Relaxed structures from a DFT study of O2 adsorbed on Ru(10-15) precovered with 1.8 PhEt per nm²

They can include metastable forms and reference structures, such as a clean host or a free molecule. Learned potentials proposed many of the starting structures, and made any amorphous part.

A slab (C24H30O2Ru100), relaxed in rev-vdW-DF2 with the first 50 atoms held:
156
Lattice="14.2115 0 0 -6.4626 11.9131 0 0 0 25" pbc="T T F"
Ru 7.378 0.919 6
Ru 6.086 3.301 6
Ru 4.793 5.684 6
Ru 3.501 8.067 6
Ru 2.208 10.449 6
Ru 0.273 0.148 6.134
Ru -1.02 2.53 6.134
Ru -2.312 4.913 6.134
Ru -3.605 7.296 6.134
Ru -4.897 9.678 6.134
Ru 4.793 1.058 6.803
Ru 3.501 3.441 6.803
Ru 2.208 5.824 6.803
Ru 0.916 8.206 6.803
Ru -0.377 10.589 6.803
Ru 11.899 0.287 6.937
Ru 10.607 2.67 6.937
Ru 9.314 5.053 6.937
Ru 8.022 7.435 6.937
Ru 6.729 9.818 6.937
Ru 2.208 1.198 7.607
Ru 0.916 3.581 7.607
Ru -0.377 5.963 7.607
Ru -1.669 8.346 7.607
Ru -2.962 10.729 7.607
Ru 9.314 0.427 7.741
Ru 8.022 2.81 7.741
Ru 6.729 5.192 7.741
Ru 5.437 7.575 7.741
Ru 4.144 9.957 7.741
Ru -0.377 1.338 8.411
Ru -1.669 3.72 8.411
Ru -2.962 6.103 8.411
Ru -4.254 8.485 8.411
Ru -5.547 10.868 8.411
Ru 6.729 0.567 8.544
Ru 5.437 2.949 8.544
Ru 4.144 5.332 8.544
Ru 2.852 7.714 8.544
Ru 1.559 10.097 8.544
Ru 11.25 1.477 9.214
Ru 9.957 3.86 9.214
Ru 8.665 6.242 9.214
Ru 7.372 8.625 9.214
Ru 6.08 11.008 9.214
Ru 4.144 0.706 9.348
Ru 2.852 3.089 9.348
Ru 1.559 5.471 9.348
Ru 0.267 7.854 9.348
Ru -1.026 10.237 9.348
Ru 8.672 1.616 10.008
Ru 7.371 3.998 10.019
Ru 6.076 6.381 10.019
Ru 4.792 8.768 10.011
Ru 3.503 11.151 10.008
Ru 1.577 0.862 10.126
Ru 0.282 3.243 10.143
Ru -1.02 5.609 10.121
Ru -2.309 8.001 10.135
Ru -3.595 10.378 10.139
Ru 6.065 1.757 10.75
Ru 4.777 4.13 10.758
Ru 3.511 6.525 10.753
Ru 2.2 8.908 10.771
Ru 0.916 11.307 10.771
Ru 13.186 0.982 10.925
Ru 10.604 5.746 10.94
Ru 8.012 10.512 10.916
Ru 11.873 3.372 10.959
Ru 9.298 8.109 10.955
Ru 2.204 4.267 11.649
Ru 0.873 6.635 11.62
Ru -0.402 9.02 11.644
Ru 10.593 1.109 11.72
Ru 3.521 1.903 11.66
Ru 9.272 3.471 11.711
Ru 7.967 5.884 11.708
Ru 6.712 8.267 11.703
Ru 5.43 10.646 11.724
Ru -1.688 11.45 11.656
Ru 0.863 2.054 12.336
Ru -0.429 4.393 12.344
Ru -1.661 6.808 12.321
Ru -3.002 9.126 12.343
Ru 2.796 10.809 12.443
Ru -4.282 11.57 12.364
Ru 7.961 1.249 12.466
Ru 6.625 3.599 12.48
Ru 5.381 5.943 12.479
Ru 4.137 8.424 12.539
Ru 12.587 2.206 13.079
Ru 8.716 9.377 13.126
Ru 7.357 11.744 13.129
Ru 11.278 4.557 13.17
Ru 2.839 6.165 13.244
Ru 9.98 6.925 13.161
Ru 0.313 10.936 13.187
Ru 1.542 8.603 13.269
Ru 5.526 1.349 13.408
Ru 4.096 3.797 13.394
H 8.18 4.333 14.553
C -4.17 11.67 14.574
C 1.178 0.666 14.747
C 4.778 8.106 14.661
H 5.861 8.245 14.682
C 3.926 9.249 14.696
H 4.397 10.236 14.733
H 3.291 0.166 14.755
H 1.421 1.739 14.806
C 9.129 4.822 14.791
C -4.392 10.265 14.905
C 10.264 4.004 15.044
C 9.128 6.228 15.043
C 4.242 6.802 15.019
O 5.254 1.105 15.086
H 10.127 2.926 15.135
O 3.739 3.622 15.063
C -0.102 0.235 15.233
H -1.065 2.157 15.207
H 8.175 6.726 15.23
C 2.535 9.162 15.15
H -3.506 9.685 15.173
H 11.23 0.472 15.285
H 4.934 6.003 15.293
C 10.387 6.858 15.338
C 2.016 7.834 15.348
C 8.519 9.793 15.258
H -0.085 10.231 15.29
C 7.413 10.734 15.257
C 11.504 4.641 15.382
C -2.638 6.058 15.414
H -0.503 6.11 15.425
C 2.874 6.672 15.375
H -1.266 7.706 15.353
H 2.298 11.276 15.394
H 6.448 10.37 15.612
H -1.856 4.069 15.751
C -1.343 6.707 15.817
H 1.039 7.731 15.823
H -3.788 7.857 15.771
H 8.393 8.851 15.798
C 13.183 1.246 15.871
H 2.541 5.758 15.876
C 2.013 10.354 15.936
C 11.77 0.773 16.198
C 0.515 10.38 16.221
H 0.205 11.341 16.65
H 11.199 1.58 16.679
H -0.541 1.626 16.79
H 0.207 9.572 16.902
H 2.559 10.383 16.901
H 5.321 11.837 16.897
C -1.251 6.819 17.349
H -0.293 7.263 17.656
H -1.328 5.828 17.82
H -2.059 7.449 17.75

A slab (C24H30O2Ru100), relaxed in rev-vdW-DF2 with the first 50 atoms held:
156
Lattice="14.2115 0 0 -6.4626 11.9131 0 0 0 25" pbc="T T F"
Ru 7.378 0.919 6
Ru 6.086 3.301 6
Ru 4.793 5.684 6
Ru 3.501 8.067 6
Ru 2.208 10.449 6
Ru 0.273 0.148 6.134
Ru -1.02 2.53 6.134
Ru -2.312 4.913 6.134
Ru -3.605 7.296 6.134
Ru -4.897 9.678 6.134
Ru 4.793 1.058 6.803
Ru 3.501 3.441 6.803
Ru 2.208 5.824 6.803
Ru 0.916 8.206 6.803
Ru -0.377 10.589 6.803
Ru 11.899 0.287 6.937
Ru 10.607 2.67 6.937
Ru 9.314 5.053 6.937
Ru 8.022 7.435 6.937
Ru 6.729 9.818 6.937
Ru 2.208 1.198 7.607
Ru 0.916 3.581 7.607
Ru -0.377 5.963 7.607
Ru -1.669 8.346 7.607
Ru -2.962 10.729 7.607
Ru 9.314 0.427 7.741
Ru 8.022 2.81 7.741
Ru 6.729 5.192 7.741
Ru 5.437 7.575 7.741
Ru 4.144 9.957 7.741
Ru -0.377 1.338 8.411
Ru -1.669 3.72 8.411
Ru -2.962 6.103 8.411
Ru -4.254 8.485 8.411
Ru -5.547 10.868 8.411
Ru 6.729 0.567 8.544
Ru 5.437 2.949 8.544
Ru 4.144 5.332 8.544
Ru 2.852 7.714 8.544
Ru 1.559 10.097 8.544
Ru 11.25 1.477 9.214
Ru 9.957 3.86 9.214
Ru 8.665 6.242 9.214
Ru 7.372 8.625 9.214
Ru 6.08 11.008 9.214
Ru 4.144 0.706 9.348
Ru 2.852 3.089 9.348
Ru 1.559 5.471 9.348
Ru 0.267 7.854 9.348
Ru -1.026 10.237 9.348
Ru 8.667 1.624 10.007
Ru 7.382 4.001 10.021
Ru 6.08 6.388 10.014
Ru 4.785 8.766 10.023
Ru 3.5 11.15 10.007
Ru 1.565 0.851 10.133
Ru 0.278 3.233 10.118
Ru -1.011 5.622 10.132
Ru -2.307 7.998 10.117
Ru -3.599 10.381 10.127
Ru 6.083 1.762 10.818
Ru 4.778 4.146 10.786
Ru 3.505 6.523 10.782
Ru 2.21 8.912 10.779
Ru 0.92 11.3 10.78
Ru 13.182 0.983 10.917
Ru 11.9 3.356 10.92
Ru 9.319 8.137 10.944
Ru 10.597 5.762 10.952
Ru 8.01 10.497 10.954
Ru 3.462 1.889 11.599
Ru 0.876 6.653 11.609
Ru -1.695 11.417 11.649
Ru 10.58 1.109 11.734
Ru 9.279 3.495 11.737
Ru 2.19 4.262 11.669
Ru 8.029 5.893 11.686
Ru 6.699 8.272 11.707
Ru -0.393 9.026 11.652
Ru 5.417 10.649 11.71
Ru -0.432 4.441 12.331
Ru -1.685 6.77 12.326
Ru -2.948 9.2 12.311
Ru -4.288 11.526 12.327
Ru 0.878 2.039 12.379
Ru 7.974 1.264 12.482
Ru 6.815 3.629 12.512
Ru 5.441 6.07 12.478
Ru 2.8 10.802 12.453
Ru 4.112 8.393 12.567
Ru 12.532 2.22 13.124
Ru 11.283 4.584 13.067
Ru 7.416 11.747 13.121
Ru 10.043 6.953 13.168
Ru 8.736 9.319 13.162
Ru 0.288 10.993 13.207
Ru 5.46 1.329 13.291
Ru 4.121 3.797 13.3
Ru 2.83 6.108 13.278
Ru 1.52 8.638 13.307
O 5.895 4.724 13.891
O 4.46 2.321 14.513
C 0.854 2.134 14.611
H 7.324 6.481 14.66
C 4.036 8.991 14.748
H 1.844 2.571 14.789
C -0.304 2.993 14.825
C 4.555 7.668 14.801
H 4.74 9.827 14.813
C 0.692 0.718 14.934
H -0.12 4.073 14.914
C 8.2 7.103 14.851
H 5.632 7.535 14.858
H -1.754 9.315 14.933
C 8.045 8.522 15.054
H 1.596 0.18 15.21
C 13.619 0.18 15.247
C 12.473 1.064 15.212
H 9.786 2.446 15.173
H 11.535 4.338 15.247
C 9.411 6.436 15.169
C 3.722 6.547 15.195
C 2.651 9.257 15.168
H 2.876 11.391 15.2
H -2.941 11.469 15.238
C 12.64 2.486 15.267
H 7.057 8.924 15.288
H 9.402 5.363 15.358
C 2.322 6.779 15.376
C -3.623 7.233 15.354
C 1.806 8.13 15.421
C -3.72 8.654 15.449
C -4.99 9.288 15.371
H 0.36 11.024 15.385
H 11.499 0.642 15.461
H 4.209 5.661 15.607
H -2.681 6.762 15.643
H 1.702 5.985 15.803
C -2.463 9.418 15.785
H -5.094 10.287 15.784
H 7.058 11.132 15.761
C 11.614 3.409 15.884
H 0.84 8.287 15.91
C 2.461 10.599 15.853
C 10.229 2.81 16.114
C -2.632 10.893 16.124
C 1.051 10.976 16.263
H 9.548 3.559 16.543
H -1.679 11.325 16.456
H -1.975 8.886 16.623
H 7.488 0.062 16.72
H 10.277 1.974 16.829
H 12.02 3.793 16.84
H 3.1 10.583 16.761
H -3.364 11.052 16.931
H 0.61 10.255 16.968

A slab (C24H30O2Ru100), relaxed in rev-vdW-DF2 with the first 50 atoms held:
156
Lattice="14.2115 0 0 -6.4626 11.9131 0 0 0 25" pbc="T T F"
Ru 7.378 0.919 6
Ru 6.086 3.301 6
Ru 4.793 5.684 6
Ru 3.501 8.067 6
Ru 2.208 10.449 6
Ru 0.273 0.148 6.134
Ru -1.02 2.53 6.134
Ru -2.312 4.913 6.134
Ru -3.605 7.296 6.134
Ru -4.897 9.678 6.134
Ru 4.793 1.058 6.803
Ru 3.501 3.441 6.803
Ru 2.208 5.824 6.803
Ru 0.916 8.206 6.803
Ru -0.377 10.589 6.803
Ru 11.899 0.287 6.937
Ru 10.607 2.67 6.937
Ru 9.314 5.053 6.937
Ru 8.022 7.435 6.937
Ru 6.729 9.818 6.937
Ru 2.208 1.198 7.607
Ru 0.916 3.581 7.607
Ru -0.377 5.963 7.607
Ru -1.669 8.346 7.607
Ru -2.962 10.729 7.607
Ru 9.314 0.427 7.741
Ru 8.022 2.81 7.741
Ru 6.729 5.192 7.741
Ru 5.437 7.575 7.741
Ru 4.144 9.957 7.741
Ru -0.377 1.338 8.411
Ru -1.669 3.72 8.411
Ru -2.962 6.103 8.411
Ru -4.254 8.485 8.411
Ru -5.547 10.868 8.411
Ru 6.729 0.567 8.544
Ru 5.437 2.949 8.544
Ru 4.144 5.332 8.544
Ru 2.852 7.714 8.544
Ru 1.559 10.097 8.544
Ru 11.25 1.477 9.214
Ru 9.957 3.86 9.214
Ru 8.665 6.242 9.214
Ru 7.372 8.625 9.214
Ru 6.08 11.008 9.214
Ru 4.144 0.706 9.348
Ru 2.852 3.089 9.348
Ru 1.559 5.471 9.348
Ru 0.267 7.854 9.348
Ru -1.026 10.237 9.348
Ru 8.662 1.619 10.014
Ru 7.377 4.003 10.028
Ru 6.079 6.383 10.023
Ru 4.785 8.766 10.01
Ru 3.499 11.15 10.025
Ru 1.562 0.856 10.139
Ru 0.276 3.229 10.141
Ru -1.008 5.613 10.118
Ru -2.309 7.998 10.126
Ru -3.601 10.383 10.112
Ru 6.085 1.757 10.803
Ru 4.782 4.146 10.777
Ru 3.51 6.532 10.791
Ru 2.199 8.911 10.779
Ru 0.913 11.292 10.783
Ru 11.899 3.37 10.934
Ru 10.594 5.731 10.947
Ru 9.294 8.144 10.949
Ru 8.026 10.515 10.939
Ru 13.176 0.974 10.966
Ru 3.456 1.887 11.617
Ru -0.404 9.032 11.604
Ru 10.577 1.099 11.708
Ru 9.264 3.497 11.733
Ru 2.181 4.252 11.668
Ru 8.03 5.903 11.689
Ru 0.883 6.683 11.661
Ru 6.696 8.253 11.712
Ru 5.407 10.653 11.703
Ru -1.69 11.398 11.659
Ru 0.88 2.007 12.349
Ru -0.376 4.441 12.333
Ru -1.708 6.811 12.307
Ru -2.999 9.155 12.321
Ru -4.254 11.573 12.313
Ru 7.962 1.272 12.482
Ru 6.792 3.635 12.513
Ru 5.427 6.106 12.507
Ru 4.103 8.362 12.469
Ru 2.83 10.783 12.478
Ru 12.579 2.236 13.14
Ru 10.034 6.991 13.073
Ru 11.264 4.619 13.191
Ru 2.84 6.171 13.238
Ru 8.722 9.323 13.171
Ru 7.411 11.694 13.156
Ru 5.464 1.356 13.274
Ru 4.099 3.805 13.295
Ru 1.615 8.569 13.323
Ru 0.274 10.971 13.314
O 5.837 4.749 13.892
O 4.514 2.341 14.517
H 5.965 8.753 14.56
H 9.67 2.293 14.779
C 6.814 9.402 14.793
H 3.123 0.024 14.944
C 10.568 2.9 14.932
H 8.256 4.298 14.944
C -1.394 4.474 15.005
H -0.493 5.098 15
H 3.683 6.323 15.047
C 6.577 10.81 14.97
H -1.514 9.153 15.071
H 5.545 11.147 15.088
C 11.821 2.223 15.162
C -1.213 3.036 15.151
C 10.381 4.292 15.192
H 8.962 5.888 15.206
C 0.544 8.44 15.249
C 8.047 8.803 15.16
C -0.471 9.47 15.159
C 2.194 10.21 15.165
H 3.242 10.535 15.206
C -2.649 5.099 15.294
C 1.18 11.229 15.321
H 1.745 2.031 15.383
H 8.09 7.736 15.384
C 1.924 8.816 15.435
C -5.04 9.67 15.358
C 7.679 11.64 15.378
H -0.258 2.685 15.54
C 9.02 4.83 15.536
H 0.215 7.423 15.477
C -0.185 10.827 15.458
C -5.229 11.086 15.462
H 7.95 0.337 15.554
H 11.807 1.214 15.577
H -2.703 6.145 15.607
H 1.991 6.068 15.736
H -4.084 9.256 15.685
C 2.432 0.017 15.813
H -0.247 0.714 15.795
H -0.959 11.522 15.784
C 2.982 6.514 15.914
H 3.929 8.444 16.067
C 2.151 1.454 16.23
C 2.927 8.006 16.224
H 3.085 1.949 16.523
H -3.479 11.401 16.613
H 3.458 5.937 16.721
C 8.703 4.724 17.031
H 1.447 1.503 17.076
H 7.697 5.119 17.239
H 2.698 8.146 17.298
H 8.729 3.674 17.36
H 9.429 5.286 17.638

A slab (C24H30O2Ru100), relaxed in rev-vdW-DF2 with the first 50 atoms held:
156
Lattice="14.2115 0 0 -6.4626 11.9131 0 0 0 25" pbc="T T F"
Ru 7.378 0.919 6
Ru 6.086 3.301 6
Ru 4.793 5.684 6
Ru 3.501 8.067 6
Ru 2.208 10.449 6
Ru 0.273 0.148 6.134
Ru -1.02 2.53 6.134
Ru -2.312 4.913 6.134
Ru -3.605 7.296 6.134
Ru -4.897 9.678 6.134
Ru 4.793 1.058 6.803
Ru 3.501 3.441 6.803
Ru 2.208 5.824 6.803
Ru 0.916 8.206 6.803
Ru -0.377 10.589 6.803
Ru 11.899 0.287 6.937
Ru 10.607 2.67 6.937
Ru 9.314 5.053 6.937
Ru 8.022 7.435 6.937
Ru 6.729 9.818 6.937
Ru 2.208 1.198 7.607
Ru 0.916 3.581 7.607
Ru -0.377 5.963 7.607
Ru -1.669 8.346 7.607
Ru -2.962 10.729 7.607
Ru 9.314 0.427 7.741
Ru 8.022 2.81 7.741
Ru 6.729 5.192 7.741
Ru 5.437 7.575 7.741
Ru 4.144 9.957 7.741
Ru -0.377 1.338 8.411
Ru -1.669 3.72 8.411
Ru -2.962 6.103 8.411
Ru -4.254 8.485 8.411
Ru -5.547 10.868 8.411
Ru 6.729 0.567 8.544
Ru 5.437 2.949 8.544
Ru 4.144 5.332 8.544
Ru 2.852 7.714 8.544
Ru 1.559 10.097 8.544
Ru 11.25 1.477 9.214
Ru 9.957 3.86 9.214
Ru 8.665 6.242 9.214
Ru 7.372 8.625 9.214
Ru 6.08 11.008 9.214
Ru 4.144 0.706 9.348
Ru 2.852 3.089 9.348
Ru 1.559 5.471 9.348
Ru 0.267 7.854 9.348
Ru -1.026 10.237 9.348
Ru 8.662 1.62 10.014
Ru 7.377 4.003 10.029
Ru 6.079 6.382 10.023
Ru 4.785 8.766 10.009
Ru 3.499 11.15 10.026
Ru 1.562 0.856 10.139
Ru 0.276 3.228 10.14
Ru -1.007 5.613 10.118
Ru -2.31 7.998 10.125
Ru -3.601 10.383 10.112
Ru 6.085 1.758 10.803
Ru 4.782 4.145 10.777
Ru 3.51 6.532 10.791
Ru 2.2 8.911 10.778
Ru 0.913 11.293 10.784
Ru 11.9 3.37 10.933
Ru 10.595 5.73 10.946
Ru 9.294 8.144 10.949
Ru 8.026 10.515 10.939
Ru 13.176 0.974 10.965
Ru 3.456 1.886 11.617
Ru -0.405 9.031 11.605
Ru 10.576 1.098 11.71
Ru 9.265 3.498 11.736
Ru 2.181 4.252 11.668
Ru 8.03 5.903 11.69
Ru 0.883 6.683 11.66
Ru 6.696 8.253 11.71
Ru 5.406 10.653 11.701
Ru -1.691 11.397 11.66
Ru 0.88 2.003 12.348
Ru -0.375 4.442 12.335
Ru -1.708 6.815 12.306
Ru -3.003 9.156 12.322
Ru -4.253 11.572 12.313
Ru 7.964 1.276 12.482
Ru 6.792 3.636 12.515
Ru 5.427 6.105 12.508
Ru 4.105 8.361 12.468
Ru 2.827 10.781 12.481
Ru 12.582 2.235 13.139
Ru 10.035 6.991 13.073
Ru 11.27 4.621 13.188
Ru 2.84 6.172 13.237
Ru 8.715 9.32 13.171
Ru 7.408 11.694 13.155
Ru 5.462 1.356 13.274
Ru 4.1 3.807 13.296
Ru 1.613 8.567 13.321
Ru 0.271 10.97 13.313
O 5.84 4.748 13.894
O 4.509 2.341 14.515
H 5.893 8.815 14.54
H 9.696 2.336 14.813
C 6.762 9.434 14.785
H -3.334 11.866 14.918
C 10.603 2.932 14.95
H 8.308 4.377 14.977
C -1.338 4.478 14.976
H -0.43 5.092 14.955
C 6.57 10.844 14.978
C -1.173 3.039 15.138
H 3.645 6.3 15.071
C 7.974 8.788 15.138
H -1.512 9.24 15.087
C 2.224 10.21 15.148
H 5.551 11.213 15.107
C 11.851 2.242 15.171
C 10.436 4.328 15.207
H 9.05 5.952 15.248
C 0.533 8.48 15.242
C -0.461 9.535 15.155
H 3.277 10.514 15.194
C -2.582 5.12 15.277
H 7.979 7.716 15.336
C 1.23 11.251 15.303
C 1.921 8.825 15.43
C -5.086 9.612 15.371
C 7.704 11.635 15.374
H 8.026 0.356 15.514
H 1.807 1.97 15.456
H -0.217 2.681 15.518
H 0.18 7.472 15.479
C -0.14 10.883 15.464
C -5.224 11.032 15.467
H 11.831 1.24 15.6
C 9.087 4.888 15.567
H -2.617 6.17 15.579
H 1.938 6.077 15.732
H -4.151 9.16 15.709
H -0.185 0.716 15.79
H -0.894 11.596 15.801
C -3.999 11.842 15.808
C 2.934 6.506 15.926
H 3.912 8.419 16.088
C 2.901 7.999 16.232
C 2.218 1.358 16.275
H 3.166 1.827 16.565
H -3.432 11.28 16.574
H 3.387 5.921 16.742
H 1.531 1.393 17.135
C 8.782 4.778 17.065
H 7.786 5.191 17.285
H 2.66 8.145 17.304
H 8.79 3.726 17.387
H 9.525 5.323 17.667

A slab (C24H30O2Ru100, net moment 1.7 μB), relaxed in rev-vdW-DF2 with the first 50 atoms held:
156
Lattice="14.2115 0 0 -6.4626 11.9131 0 0 0 25" pbc="T T F"
Ru 7.378 0.919 6
Ru 6.086 3.301 6
Ru 4.793 5.684 6
Ru 3.501 8.067 6
Ru 2.208 10.449 6
Ru 0.273 0.148 6.134
Ru -1.02 2.53 6.134
Ru -2.312 4.913 6.134
Ru -3.605 7.296 6.134
Ru -4.897 9.678 6.134
Ru 4.793 1.058 6.803
Ru 3.501 3.441 6.803
Ru 2.208 5.824 6.803
Ru 0.916 8.206 6.803
Ru -0.377 10.589 6.803
Ru 11.899 0.287 6.937
Ru 10.607 2.67 6.937
Ru 9.314 5.053 6.937
Ru 8.022 7.435 6.937
Ru 6.729 9.818 6.937
Ru 2.208 1.198 7.607
Ru 0.916 3.581 7.607
Ru -0.377 5.963 7.607
Ru -1.669 8.346 7.607
Ru -2.962 10.729 7.607
Ru 9.314 0.427 7.741
Ru 8.022 2.81 7.741
Ru 6.729 5.192 7.741
Ru 5.437 7.575 7.741
Ru 4.144 9.957 7.741
Ru -0.377 1.338 8.411
Ru -1.669 3.72 8.411
Ru -2.962 6.103 8.411
Ru -4.254 8.485 8.411
Ru -5.547 10.868 8.411
Ru 6.729 0.567 8.544
Ru 5.437 2.949 8.544
Ru 4.144 5.332 8.544
Ru 2.852 7.714 8.544
Ru 1.559 10.097 8.544
Ru 11.25 1.477 9.214
Ru 9.957 3.86 9.214
Ru 8.665 6.242 9.214
Ru 7.372 8.625 9.214
Ru 6.08 11.008 9.214
Ru 4.144 0.706 9.348
Ru 2.852 3.089 9.348
Ru 1.559 5.471 9.348
Ru 0.267 7.854 9.348
Ru -1.026 10.237 9.348
Ru 8.664 1.615 10.03
Ru 7.378 4.004 10.006
Ru 6.088 6.392 10.004
Ru 4.8 8.766 10.006
Ru 3.499 11.151 10.012
Ru 1.569 0.849 10.117
Ru 0.281 3.236 10.132
Ru -1.015 5.612 10.126
Ru -2.307 7.997 10.114
Ru -3.598 10.387 10.129
Ru 6.086 1.762 10.772
Ru 4.791 4.142 10.786
Ru 3.499 6.528 10.789
Ru 2.208 8.908 10.789
Ru 0.91 11.288 10.784
Ru 10.591 5.742 10.917
Ru 9.306 8.122 10.922
Ru 13.188 0.985 10.952
Ru 11.888 3.345 10.96
Ru 8.004 10.525 10.954
Ru 3.472 1.881 11.639
Ru 2.192 4.272 11.647
Ru 0.893 6.658 11.65
Ru -0.401 9.039 11.644
Ru -1.702 11.409 11.605
Ru 10.583 1.128 11.704
Ru 9.293 3.497 11.716
Ru 7.993 5.872 11.74
Ru 6.709 8.264 11.727
Ru 5.412 10.636 11.715
Ru 0.928 2.049 12.312
Ru -0.402 4.384 12.328
Ru -3.014 9.204 12.326
Ru -4.279 11.534 12.326
Ru -1.713 6.805 12.365
Ru 6.68 3.652 12.452
Ru 5.394 6.012 12.467
Ru 4.109 8.389 12.466
Ru 2.824 10.753 12.454
Ru 7.984 1.254 12.575
Ru 11.303 4.6 13.13
Ru 9.952 6.987 13.121
Ru 8.702 9.351 13.07
Ru 12.628 2.185 13.171
Ru 4.17 3.851 13.217
Ru 2.906 6.196 13.223
Ru 1.63 8.546 13.223
Ru 7.451 11.714 13.166
Ru 5.357 1.466 13.275
Ru 0.298 10.854 13.298
C -1.688 6.961 14.579
H 4.683 11.423 14.642
H -0.714 7.435 14.743
C 8.393 0.719 14.779
H 2.212 1.997 14.848
C 7.732 1.979 14.766
H 8.337 2.886 14.827
C -2.869 7.789 14.8
C 12.058 0.065 14.864
H 9.478 0.722 14.874
C -1.801 5.544 14.907
H -2.713 8.874 14.891
C 11.98 1.48 15.104
C 6.329 2.066 15.151
H 1.123 4.218 15.19
H -0.876 5.023 15.153
C 9.977 5.818 15.23
H 7.247 7.13 15.179
H 8.945 9.07 15.243
C 6.766 11.228 15.157
C 1.242 11.405 15.208
C 11.152 4.973 15.26
C 10.095 7.246 15.258
H 6.694 10.154 15.331
C 0.237 0.04 15.362
C 5.604 0.859 15.381
C 0.229 1.463 15.435
H 11.024 1.926 15.384
C -1.002 2.177 15.369
H 1.319 8.46 15.4
C -0.181 11.494 15.375
H 5.963 3.016 15.546
H 9.027 5.365 15.513
H 3.05 10.279 15.485
C 1.541 2.15 15.723
H -5.317 11.427 15.661
H 4.611 0.91 15.839
H -1.032 3.187 15.769
H 11.089 4.025 15.799
H -0.713 10.651 15.828
C 9.049 8.144 15.881
C 2.089 10.431 16.01
C 1.487 3.636 16.053
C 7.68 7.514 16.116
H 2.498 4.008 16.28
C 1.487 9.069 16.323
H 2.027 1.596 16.548
H 6.983 8.254 16.535
H 7.746 6.686 16.838
H 9.451 8.537 16.835
H 0.515 9.137 16.834
H 0.849 3.846 16.926
H 2.168 8.479 16.953
H 2.337 10.936 16.966
O 9.614 2.768 17.408
O 8.661 3.578 17.469
